DFT results

We ran r2SCAN+D3(BJ)-ATM on Sb at the Te position in 1T-SiTe2 (sublattice concentration 1/36) (remark: doubtful) and found that its density of states N(E) averaged over approximately E_F ± 0.4 eV is 0.361 states/eV per atom.
We ran r2SCAN meta-GGA on Cl at the F position in HfTiF6 (space group Fm-3m) (sublattice concentration 1/24) and found that its density of states N(E) averaged over approximately E_F ± 0.4 eV is 0.117 states/eV per atom, its spin polarisation near the Fermi level is 99.64 %, its net magnetic moment of the simulation cell (spin only) is 8 Bohr magnetons and its maximum spin magnetic moment on a single atom is 1.484 Bohr magnetons.
When Pb at the Sn position in Pd2CuSn (space group P4/mmm) (x_Pb = 12.5%) is calculated with r2SCAN+rVV10, the density of states N(E) averaged over approximately E_F ± 0.4 eV is 0.394 states/eV per atom.
We ran GGA-PBEsol on Co at the Pt position in Pt3In2 (space group P63/mmc) (sublattice concentration 1/24) and found that its density of states N(E) averaged over approximately E_F ± 0.4 eV is 0.310 states/eV per atom, its spin polarisation near the Fermi level is -25.04 %, its net magnetic moment of the simulation cell (spin only) is 0.803 Bohr magnetons and its maximum spin magnetic moment on a single atom is 1.081 Bohr magnetons.
When a neutral N interstitial in Pt5TlP (space group P4/mmm) (28-atom cell) is calculated with r2SCAN+rVV10, the density of states N(E) averaged over approximately E_F ± 0.4 eV is 0.305 states/eV per atom.
We ran vdW-DF3-opt1 on Sn at the Si position in NiSiP2 (space group P3m1) (x_Sn = 11.1%) and found that its density of states N(E) averaged over approximately E_F ± 0.4 eV is 0.377 states/eV per atom.
When Cd at the Mg position in half-Heusler MgNiSb (sublattice concentration 1/8) is calculated with HSEsol, the density of states N(E) averaged over approximately E_F ± 0.4 eV is 0.350 states/eV per atom.
When IrPd3As8 (space group R-3) is calculated with r2SCAN+rVV10+SOC, the density of states N(E) averaged over approximately E_F ± 0.4 eV is 0.313 states/eV per atom.
We ran vdW-DF-C09 on As at the Ge position in Mg3PtGa3Ge2 (space group P-62m) (x_As = 16.7%) (remark: doubtful) and found that its density of states N(E) averaged over approximately E_F ± 0.4 eV is 0.199 states/eV per atom.
When Pd6Al5 (space group Immm) is calculated with HISS, the density of states N(E) averaged over approximately E_F ± 0.4 eV is 0.267 states/eV per atom.
When a neutral Rh vacancy defect in V6RhCo (space group Pm-3) (simulation box of 32 atoms) is calculated with BEEF-vdW, the density of states N(E) averaged over approximately E_F ± 0.4 eV is 1.190 states/eV per atom.
When Ni9In2Sb (space group P4/mmm) is calculated with r2SCAN meta-GGA, the density of states N(E) averaged over approximately E_F ± 0.4 eV is 0.703 states/eV per atom, the spin polarisation near the Fermi level is -31.95 % and the maximum spin magnetic moment on a single atom is 0.357 Bohr magnetons.
We ran GGA-PBEsol on Li at the Cu position in Ni2CuZn5 (space group I4/mmm) (sublattice concentration 1/4) and found that its density of states N(E) averaged over approximately E_F ± 0.4 eV is 0.393 states/eV per atom.
We ran HSE12s on a neutral Sb self-interstitial in MgLa2Ni3Sb4 (space group P-4m2) (simulation box of 30 atoms) and found that its density of states N(E) averaged over approximately E_F ± 0.4 eV is 0.317 states/eV per atom.
We ran DFT-LDA on Mo4C3 (space group R3m) (remark: doubtful: the average over energy may be far from the value at the Fermi level itself, and can even change the other way) and found that its density of states N(E) averaged over approximately E_F ± 0.4 eV is 0.567 states/eV per atom.
When YbMgGe (space group Pnma) is calculated with r2SCAN meta-GGA, the density of states N(E) averaged over approximately E_F ± 0.4 eV is 4.851 states/eV per atom.
We ran GGA-PBEsol on Mg2Ga9Al (space group P4/mmm) and found that its density of states N(E) averaged over approximately E_F ± 0.4 eV is 0.375 states/eV per atom.
When a neutral Hf vacancy defect in MgHfRh4Zn2 (space group P4/mmm) (simulation box of 32 atoms) is calculated with GGA-PBEsol, the density of states N(E) averaged over approximately E_F ± 0.4 eV is 0.595 states/eV per atom.
When Ta substituting for Zr in Zr2RuPt3Si4 (space group P-4m2) (1 in 8) is calculated with r2SCAN meta-GGA, the density of states N(E) averaged over approximately E_F ± 0.4 eV is 0.282 states/eV per atom.
We ran GGA-PBEsol on Ga8Al3 (space group C2/m) and found that its density of states N(E) averaged over approximately E_F ± 0.4 eV is 0.406 states/eV per atom.
When Mg2IrAl3 (space group R-3m) is calculated with DFT-LDA, the density of states N(E) averaged over approximately E_F ± 0.4 eV is 0.372 states/eV per atom.
We ran r2SCAN meta-GGA on Mg4MnNi7 (space group C2221) (intermediate pair configuration) and found that its density of states N(E) averaged over approximately E_F ± 0.4 eV is 0.793 states/eV per atom, its maximum spin magnetic moment on a single atom is 3.547 Bohr magnetons and its defect pairing energy (negative when pairing is favourable) is 0.057 eV.
We ran TM on Pb at the Ru position in pyrochlore Lu2Ru2O7 (sublattice concentration 1/8) (remark: doubtful) and found that its density of states N(E) averaged over approximately E_F ± 0.4 eV is 0.268 states/eV per atom, its spin polarisation near the Fermi level is -26.86 %, its net magnetic moment of the simulation cell (spin only) is 3.99 Bohr magnetons and its maximum spin magnetic moment on a single atom is 1.490 Bohr magnetons.
When Ru at the Ta position in TaS2 (space group R-3m) (x_Ru = 12.5%) is calculated with r2SCAN+rVV10, the density of states N(E) averaged over approximately E_F ± 0.4 eV is 0.348 states/eV per atom.
When Hf at the Zr position in ZrIr2Pd (space group P4/mmm) (sublattice concentration 1/8) is calculated with r2SCAN meta-GGA, the density of states N(E) averaged over approximately E_F ± 0.4 eV is 0.659 states/eV per atom.
We ran GGA-PBEsol on Sn substituting for In (site 3 of 3) in In3AlP2Sb2 (space group Pm) (1 in 12) and found that its density of states N(E) averaged over approximately E_F ± 0.4 eV is 0.216 states/eV per atom.
We ran HLE17 on a neutral H interstitial in FeIr2 (space group P21/m) (simulation box of 24 atoms) and found that its density of states N(E) averaged over approximately E_F ± 0.4 eV is 0.891 states/eV per atom, its spin polarisation near the Fermi level is 0.41 %, its net magnetic moment of the simulation cell (spin only) is 0.188 Bohr magnetons and its maximum spin magnetic moment on a single atom is 3.084 Bohr magnetons.
When Au at the Ag position in Mg2NiAg (space group P4/mmm) (sublattice concentration 1/8) is calculated with SG4, the density of states N(E) averaged over approximately E_F ± 0.4 eV is 0.417 states/eV per atom.
When W at the Mo position (site 2 of 4) in Mo9Pt2Ag (space group P2/m) (sublattice concentration 1/18) is calculated with GGA-PBEsol, the density of states N(E) averaged over approximately E_F ± 0.4 eV is 0.780 states/eV per atom.
We ran HSE06 hybrid DFT on In at the Si position (next to 4 Ge) in Sn3Ge8Si3 (space group P1) (sublattice concentration 1/6) and found that its density of states N(E) averaged over approximately E_F ± 0.4 eV is 0.099 states/eV per atom.
When a neutral Mg vacancy defect (next to 1 Ga, 10 Mg and 1 Zn) in Mg14ZnGa (space group P-6m2) (simulation box of 48 atoms) is calculated with GGA-PBEsol (remark: doubtful), the density of states N(E) averaged over approximately E_F ± 0.4 eV is 0.364 states/eV per atom.
When Mn at the Pt position in damiaoite (PtIn2) (sublattice concentration 1/8) is calculated with PBEsol+SOC, the density of states N(E) averaged over approximately E_F ± 0.4 eV is 0.440 states/eV per atom, the net magnetic moment of the simulation cell (spin only) is 3.277 Bohr magnetons, the maximum spin magnetic moment on a single atom is 3.258 Bohr magnetons and the largest orbital moment magnitude on any atom is 0.030 Bohr magnetons.